1. Hf$_2$Co$_3$Ni (R$\bar{3}$m, No. 166): r2SCAN mean Bader charge (Hf) 1.42 e, mean Bader charge (Co) -0.66 e, mean Bader charge (Ni) -0.87 e
2. Ca$_2$Ag$_2$Ge (C2/m, No. 12): r2SCAN permittivity at 633 nm (ε1) -1.6, permittivity at 633 nm (ε2) 13
3. Co3Ni2Pt4 (C2/m): r2SCAN net moment 1.0 μB per atom
4. discandium carbide (P6$_3$/mmc, No. 194): r2SCAN mean spins with what they induce (Sc) 0.13 μB
5. SrCoP (P4/nmm, No. 129): r2SCAN+rVV10 log moment slope with log volume 0.94, hydrostatic bulk modulus 40.4 GPa
6. SrTi$_2$Nb$_2$O$_6$ (P4/mmm, No. 123): r2SCAN+U reflectance (450 nm) 36 %, reflectance (550 nm) 39 %, reflectance (633 nm) 40 %, reflectance (650 nm) 40 %
7. Sr$_6$Zn$_5$In (Cmmm, No. 65): r2SCAN volume 30 Å³ per atom
8. CaYCuSi$_3$ (Fmmm, No. 69): r2SCAN shear modulus 67.3 GPa, Young's modulus 161 GPa, Poisson ratio 0.20, density 3.96 g/cm³, hydrostatic bulk modulus 85.3 GPa, universal anisotropy index 0.27
9. C$_{10}$H$_{16}$BrN$_2$S$_4$Sb (P$\bar{1}$, No. 2): r2SCAN+rVV10 electron density of states mass 2.3 m_e, effective density of conduction states at 300 K 8.7e+19 per cm³, distance to the next conduction band 0.24 eV, hole mass 18 m_e, hole density of states mass 12 m_e, effective density of valence states at 300 K 1.1e+21 per cm³
10. C$_{10}$H$_{18}$Cl$_3$N$_2$O$_5$Tb (P$\bar{1}$, No. 2): HSE06 (remark: 4f levels left out) calculated band gap 3.9 eV
11. KNaGa$_2$Cl$_8$ (R$\bar{3}$, No. 148): HSE06 calculated least direct gap 6.05 eV, calculated band gap with spin-orbit coupling 6.02 eV
12. C$_{14}$H$_{10}$ClN$_3$O$_3$S (P$\bar{1}$, No. 2): r2SCAN+SOC valence spin splitting 0.00 meV, valence spin splitting coefficient α 0.00 eV Å, conduction spin splitting 0.00 meV, conduction spin splitting coefficient α 0.00 eV Å
13. Sc$_6$Pd$_5$Au (Cmmm, No. 65): r2SCAN mean Bader basin volume (Sc) 10.9 Å³, mean Bader basin volume (Pd) 24.9 Å³, mean Bader basin volume (Au) 27.4 Å³
14. LiTlUSe$_3$ (Cmcm, No. 63): r2SCAN+rVV10 sizes of spin moments (with spin-orbit coupling, U) 1.86 μB
15. La2HfN2Te2 (I4/mmm): r2SCAN gap slope with pressure -41.0 meV/GPa, calculated gap slope with log volume 1.47 eV, calculated least direct gap slope with log volume 1.47 eV, hydrostatic bulk modulus 35.8 GPa
16. Y3ZrBi5 (P63/mcm): r2SCAN+rVV10 volume 28 Å³ per atom
17. Ni$_2$GeSe$_3$ (Imm2, No. 44): r2SCAN plasma frequency 2.80 eV, rms Fermi velocity 3.27 ×10⁵ m/s, resistivity times mean free path 22.1 ×10⁻¹⁶ Ω m², lowest plasma frequency 2.17 eV, highest plasma frequency 3.53 eV, resistivity times mean free path along best axis 14.7 ×10⁻¹⁶ Ω m²
18. KPuVO$_5$ (C2/c, No. 15): r2SCAN+U field gradient Vzz (K) -2.49 ×10²¹ V/m², field gradient's asymmetry (K) 0.90, quadrupole coupling size (K) 3.62 MHz, highest NQR line (K) 2.04 MHz, field gradient Vzz (V) 1.03 ×10²¹ V/m², field gradient's asymmetry (V) 0.61
19. double perovskite Ca$_2$FeTaO$_6$: r2SCAN+U mean electron mass 4.80 electron masses
20. C$_{11}$H$_{15}$NO$_7$S$_2$V (P$\bar{1}$, No. 2): HSE06 calculated band gap 3.6 eV
21. Cu$_2$CrF$_6$ (Pnnm, No. 58): r2SCAN+U bulk over shear modulus 2.57, longitudinal sound speed 4.12 km/s, transverse sound speed 2.09 km/s, mean sound speed 2.34 km/s, Debye temperature 299 K, minimum lattice thermal conductivity 0.85 W/(m K)
22. Y$_5$Sn (Cmmm, No. 65): r2SCAN nearest neighbours (Y–Sn) 3.43 Å, nearest neighbours (Y–Y) 3.44 Å
23. ordered BaMg$_{2.5}$Zn$_{2.5}$ (Pmmm, No. 47): r2SCAN states at the Fermi level per eV per atom of its element (Ba 5d) 1.25, states at the Fermi level per eV per atom of its element (Zn 3d) 0.006
24. Y2MgRu5Si2 (P4/mbm): r2SCAN calculated band gap 0.0 eV